Simulation summary

crystal & case & method & remark & length of the shortest oxygen–hafnium bond [Å] & O-Hf bond length (max) [Å] & length of the O-Ir bond to the adsorbed species [Å] \\
\hline
hydroxylated monoclinic HfO2(-111) surface (2.3 terminal OH/nm², 2.3 bridging OH/nm²) & surface O atom (bonded to 2 Hf, and to Ir of the adsorbate; 0.7 Å below the adsorbate-free surface's top heavy atom) beside the adsorbed product of the step O-H* + Ir(acac)3 → O-Ir(acac)2* + Hacac, surface concentration Γ = 0.76 nm⁻² & r2SCAN+rVV10 & the product may have lower forms & 2.01 & 2.10 & 2.00 \\